Simulation summary

| compound | space group | theory | result |
|---|---|---|---|
| SrCu2F8 | I422 | r2SCAN | r2SCAN gap without SOC 1.87 eV |
| Ti2Co3Ni3 | Pmmm | r2SCAN | lightness in the CIE L*a*b* color space 86; CIELAB a* (+ red, − green) -1; b* value 4; C* (CIELAB color) 4 |
| La2SiP | Cmcm | r²SCAN+rVV10 | unscreened plasma energy of the conduction electrons 2.30 eV; unscreened plasma energy (minimum over polarisation directions) 1.60 eV; lowest plasmon energy ħω_pl 12.66 eV; solar absorptance αs (opaque) 60 %; visible light transmission (VLT) through a 10 nm film 39 %; hyperbolic window width 0.00 eV |
| C16H9NO6 | Pc | r²SCAN+rVV10 | a-axis hole effective mass 2.0 m₀; hole effective mass mh* normal to the (001) plane 7.1 m₀; hole eff. mass (b direction) 10 m₀ |